transition-state theory on optB88-vdW//r²SCAN+rVV10 gives the reaction O-H* + AsH3 → O-AsH2* + H2 on methylated amorphous SiO2 (a model of SiOCH), with 2.8 Si-CH3 and 1.4 OH per nm² (1.45 nm² cell, gas at 10 Pa) (remark: r2SCAN+rVV10 missed its lab check on sticking probabilities; one patch of a glass that a learned potential made; the slab may have a lower form) a log10 of the net rate per site in s⁻¹, ignoring competing reactions (150 °C) of -23.4, a log10 of the net rate per site in s⁻¹, ignoring competing reactions (250 °C) of -18.8, a log10 of the net rate per site in s⁻¹, ignoring competing reactions (350 °C) of -15.6 and a log10 of the net rate per site in s⁻¹, ignoring competing reactions (450 °C) of -13.3.